{"formula": "tetragonal MnRhTaO₆", "sg": "No. 102", "xc": "r2SCAN+U", "field gradient Vzz (Ta) [×10²¹ V/m²]": -7.13, "field gradient's asymmetry (Ta)": 0.21, "quadrupole coupling size (Ta) [MHz]": 547, "highest NQR line (Ta) [MHz]": 117}